Calculated properties

Compound, Space group, System, Theory, Remark, Highest phonon wavenumber at q = 0 (without LO–TO splitting) [cm^-1]
CdPb3S3Se, R3m, -, PBEsol, without LO-TO splitting, 235
WAlS4, Cmmm, +1.8% shear strain between [100] and [001], MACE-MPA-0 (machine-learned potential), without LO-TO splitting, 405
KCsBrI, "R3m, #160", under uniaxial strain of +2% in the [0001] direction, PBEsol, without LO-TO splitting, 111
B2NP, "R3m, #160", -0.75% (0001) biaxial strain, PBEsol, without LO-TO splitting, 1066
TiSc3N4, "Cmmm, #65", -, MACE-MPA-0 (machine-learned potential), without LO-TO splitting, 639
RuB2, "Pmmn, #59", strained +0.75% in shear between [001] and [100], PET-OMat-S (machine-learned potential), without LO-TO splitting, 801
Ti5Cu, Cmmm, on the lattice of V5Cu, PBEsol, without LO-TO splitting, 320
AuNaF2, "P63/mmc, #194", -, PET-MAD-S 1.6 (machine-learned potential), without LO-TO splitting, 375
RhAu, I41/amd, -, PBEsol, without LO-TO splitting, 199
Ga2In2N3As, "Pmm2, #25", "(010)-plane biaxial strain: +3.6%, cell clamped out of plane", PET-OMAD-S (machine-learned potential), without LO-TO splitting, 508
MgHgBeS3, Imm2, -3% biaxial strain in the (001) plane, HSEsol+SOC, without LO-TO splitting, 575
Ga3InAsSb3, "P3m1, #156", -, r²SCAN, without LO-TO splitting, 246
τ-AlMn, -, under uniaxial strain of +1% in the [100] direction, HSE06, doubtful; without LO-TO splitting, 265
SnAgPdZr, "F-43m, #216", -, PET-MAD-S 1.6 (machine-learned potential), without LO-TO splitting, 152
AlFe2Si, "P4/mmm, #123", -3.6% (100) biaxial strain, HSE06, without LO-TO splitting, 472
BSi2As, I-42d, -, HSE06, without LO-TO splitting, 771
Hg4Se3S, "Amm2, #38", -, Stillinger-Weber (force field), without LO-TO splitting, 343
cubic MoBaO3, -, under uniaxial strain of +1% in the [001] direction, PBEsol, without LO-TO splitting, 564
SnSi7, "Cm, #8", "(001)-plane biaxial strain: +1.6%, cell clamped out of plane", r²SCAN, without LO-TO splitting, 488
MoRb2OBr5, "I4mm, #107", -, MACE-MPA-0 (machine-learned potential), doubtful: it relaxed to a cell whose proportions differ from the given one's by over 8%; without LO-TO splitting, 872
AuAg2Zr, "I4/mmm, #139", -, r²SCAN, without LO-TO splitting, 190
In2AlGaSbAs3, "Pmm2, #25", -, PBEsol, without LO-TO splitting, 328
BaPdZn2Ge, Imm2, at 2 GPa, PBEsol, without LO-TO splitting, 210
AlScO3, "P21/m, #11", +1.5% (100) biaxial strain, r²SCAN, without LO-TO splitting, 801
ScTiRuFe, F-43m, on the lattice of ScZrRuFe, MACE-MPA-0 (machine-learned potential), without LO-TO splitting, 222
ZnSnSe2, "R3m, #160", -, LDA, without LO-TO splitting, 251
ZnHOF, "Pmn21, #31", -, r2SCAN+D3(BJ)-ATM, without LO-TO splitting, 3534
CuAg3, "Pm-3m, #221", -, PET-OMAD-S (machine-learned potential), without LO-TO splitting, 192
MoNb4N5, P-6m2, -, PET-MAD-S 1.6 (machine-learned potential), without LO-TO splitting, 682
TiYN, "P4/nmm, #129", -, MACE-MPA-0 (machine-learned potential), without LO-TO splitting, 483
WC-type ZrS, -, +2% (10-10) biaxial strain, r²SCAN, without LO-TO splitting, 310
MgAg2I4, "P-42m, #111", -, r²SCAN, without LO-TO splitting, 255